Task: estimate the transition-state theory with Eckart tunneling on ωB97M-V//ωB97X-D3(BJ) result for the gas-phase ligand exchange Ti(CH3)2Cp2 + AlH3 → TiH(CH3)2Cp + AlH2Cp (remark: not checked against measurements).
Answer: log10 of the rate constant in cm³ molecule⁻¹ s⁻¹ (100 °C, high-pressure limit) -20.2, log10 of the rate constant in cm³ molecule⁻¹ s⁻¹ (200 °C, high-pressure limit) -18.9, log10 of the rate constant in cm³ molecule⁻¹ s⁻¹ (300 °C, high-pressure limit) -18.0 and log10 of the rate constant in cm³ molecule⁻¹ s⁻¹ (400 °C, high-pressure limit) -17.4

Q: What does r2SCAN ΔSCF on r2SCAN+rVV10 geometries give for an O atom (bonded to C and Si, and to Al of the surface) of intact adsorbed Si(OEt)4 on adsorbate-free Al(111) (adsorbate coverage of 0.91 per nm²) (remark: not checked against measurements)?
A: The core-level O 1s binding-energy shift (relative to O bonded to C and Si in gaseous Si(OEt)4, after adding the adsorbate-free surface's work function) is 0.12 eV, the initial-state part of the O 1s shift (relative to O bonded to C and Si in gaseous Si(OEt)4, after adding the adsorbate-free surface's work function) is 2.43 eV and the final-state (screening) part of the O 1s shift (relative to O bonded to C and Si in gaseous Si(OEt)4, after adding the adsorbate-free surface's work function) is -2.31 eV.